compound  space group  case  method  remark  result
hexagonal perovskite barium nickelate  -  Al_Ni center, 1 out of 6  r²SCAN+rVV10  -  theoretical widest DOS gap near the Fermi level E_F 1.704 eV; theoretical E_LUMO − E_HOMO 0.000 eV
AgHgSI  P212121  (010) slab, thickness t = 7.6 Å  HSE06 hybrid DFT  -  ionization potential 6.50 eV
MgRuCoSi  F-43m  (110) slab, thickness t = 8.2 Å  PET-OMat-S (machine-learned potential)  -  surface energy 1.52 J/m2
ZrNb2VN4  Pmm2  Ti_Nb center (site 1 of 2), 1 out of 8  r2SCAN meta-GGA  -  lattice parameter along the a axis 2.975 angstrom; lattice parameter b 5.449 angstrom; cell length c 5.155 angstrom; average of the 6 shortest interatomic distances from the doping site 2.215 angstrom; change in average atomic volume -0.625 %
MgYAuAg  F-43m  (110) slab, thickness t = 9.7 Å  HSE12+SOC  -  electron work function 3.27 eV
silver metaborate  C2/c  (001) slab, thickness t = 3.8 Å  HSE12  -  theoretical band gap 4.84 eV
La3Rh2NiSn3  P-62m  (10-10) surface, 12.9 Å film  DFT (PBEsol)  -  surface energy 1.20 J/m2
BeCd3Se4  P-43m  Tl_Cd center, 1 out of 12  DFT (PBEsol)  -  net spin magnetization integrated over the cell 0.903 μ_B; maximum atom-resolved spin moment 0.159 μ_B
WMoSe4  P-6m2  Ga_W center, 1 out of 4  r²SCAN+rVV10  -  lattice parameter along the a axis 3.363 angstrom; cell length c 12.93 angstrom; average of the 6 shortest interatomic distances from the doping site 2.569 angstrom; change in average atomic volume 2.055 %
Cu4CoSn2S7  C2  -  DFT (PBEsol)  not the ground state  cell volume per atom 19.0 Å3/atom
Hf5C4N  C2/m  -  BEEF-vdW  -  near-Fermi-level density of states (DOS, window half-width ≈ 0.4 eV) 0.159 states/eV per atom
Na2CuF4  P21/c  (010) surface, 13.8 Å film  r2SCAN meta-GGA  -  magnetization M 0.14 μB/atom
Rb2InBiBrCl5  P1  -  PET-MAD-S 1.6 (machine-learned potential)  -  bulk elastic modulus 14 GPa
ZrNi8  I4/mmm  -  r2SCAN meta-GGA  -  magnetization M 0.36 μB/atom
cubic scandium oxide  -  Br_O center, 1 out of 24  DFT-LDA  doubtful: it includes the strain energy of another functional's geometry  substitution energy E_sub 6.56 eV
Zr4CSb2As  P-3m1  (11-20) slab, thickness t = 5.4 Å  r2SCAN meta-GGA  -  nearest-neighbor distance averaged over all atoms 2.523 angstrom; z_max − z_min of the slab's atomic positions 4.344 angstrom; minimum atomic pair distance r_min 2.227 angstrom